[WC] Cs2TlNiF6 [Fm-3m]: magnetic moment = 0.10 μB per atom
[PBEsol] rhombohedral sodium nickel dioxide: magnetic moment = 0.25 μB per atom
[revPBE] BiFeS3 [R3m], under an applied pressure of 4 GPa (remark: doubtful): magnetic moment = 0.42 μB per atom
[r²SCAN] CuVOTe [P4/nmm]: magnetic moment = 0.53 μB per atom
[r²SCAN] MnFePtNi [Cmmm], under an applied pressure of 4.5 GPa: magnetic moment = 1.70 μB per atom
[r²SCAN] CoTi2O4 [Fd-3m]: magnetic moment = 0.14 μB per atom
[PBE] body-centered cubic nickel: magnetic moment = 0.50 μB per atom; vs measured: Ni (bcc, Im-3m): saturation moment per atom 0.52 μB (film, grown on GaAs(100), thickness up to 3.5 nm)
[SCAN] VNbC2 [P-6m2]: magnetic moment = 0.29 μB per atom